Calculated properties

According to PET-MAD-S 1.6 (machine-learned potential), Mg2Zn2HF7 (space group Cm) has a formation energy of -2.9 eV atom⁻¹. At the LDA level, ordered Bi4Te2.5Se0.5 (space group No. 10) (remark: doubtful: it includes the strain energy of another functional's geometry) shows a formation energy of -0.2 eV atom⁻¹. At the PET-OMat-S (machine-learned potential) level, Ga3Rb (space group No. 119) shows a formation energy of -0.2 eV atom⁻¹. According to rev-vdW-DF2, a 2D sheet of MoReS6W (space group No. 8) (1 layer thick) has a formation energy of -0.7 eV atom⁻¹. At the MACE-MPA-0 (machine-learned potential) level, SeTeV (space group No. 156) (remark: doubtful: it includes the strain energy of another functional's geometry) shows a formation energy of -0.5 eV atom⁻¹. At the PW91 level, C6HfSi3Ti2 (space group No. 157) (remark: doubtful: it includes the strain energy of another functional's geometry) shows a formation energy of -0.2 eV atom⁻¹. According to PBEsol, LiNaSc2Te4 (space group No. 123) (remark: doubtful: it includes the strain energy of another functional's geometry) has a formation energy of -1.0 eV atom⁻¹. According to PBE+D3(BJ), Ti3SnS8 (space group P-3m1) has a formation energy of -1.1 eV atom⁻¹. At the PBEsol level, Al4As2PSb (space group No. 65) shows a formation energy of -0.2 eV atom⁻¹. According to SevenNet-0 (machine-learned potential), HfO6SnSr2 (space group No. 87) has a formation energy of -2.9 eV atom⁻¹. According to PBE+D3, AlGaInSb3 (space group No. 44) (remark: doubtful: it includes the strain energy of another functional's geometry) has a formation energy of -0.1 eV atom⁻¹. At the WC level, V3NbO10 (space group Amm2) shows a formation energy of -2.4 eV atom⁻¹. According to MACE-MPA-0+D3(BJ) (machine-learned potential), HfZrGeSiO8 (space group I-4) has a formation energy of -3.1 eV atom⁻¹. At the MACE-MPA-0 (machine-learned potential) level, B3GaP4 (space group No. 215) shows a formation energy of -0.2 eV atom⁻¹. At the PET-OMat-S (machine-learned potential) level, ordered Ta0.25Nb0.75P (space group No. 25) shows a formation energy of -1.0 eV atom⁻¹. According to LDA, zirconium silicon selenide (ZrSiSe) (space group No. 129) (remark: doubtful: it includes the strain energy of another functional's geometry) has a formation energy of -1.2 eV atom⁻¹.